With r²SCAN, we obtain for MoV5 in P-3m1 a Fermi-level density of states of 1.12 per eV per atom. Calculations on Ba6Au3Sn in P21/m with r²SCAN yield a Fermi-level density of states of 0.68 per eV per atom. Calculations on PdSrBa2 in Immm with r2SCAN+rVV10 yield a Fermi-level density of states of 0.50 per eV per atom. With r²SCAN, we obtain for PbPtRb in C2/m a Fermi-level density of states of 0.28 per eV per atom. With r²SCAN, we obtain for Sc6P3TeS2 in C2/m a Fermi-level density of states of 0.38 per eV per atom. With r²SCAN, we obtain for RuSm3 in Pnma a Fermi-level density of states of 0.79 per eV per atom. Calculations on Pt2Te3 in R-3c with r2SCAN+rVV10 yield a Fermi-level density of states of 0.45 per eV per atom. Calculations on LaPd4Au2 in I4/mmm with r²SCAN yield a Fermi-level density of states of 0.37 per eV per atom. Calculations on AgMgLa in P-6m2 with r²SCAN yield a Fermi-level density of states of 0.60 per eV per atom. Calculations on YNi3Ga2 in P-62m with r²SCAN yield a Fermi-level density of states of 0.59 per eV per atom. With r²SCAN, we obtain for Mn2As in Pnma a Fermi-level density of states of 0.31 per eV per atom. Calculations on CuPt3Ta in C2/c with r²SCAN yield a Fermi-level density of states of 0.45 per eV per atom.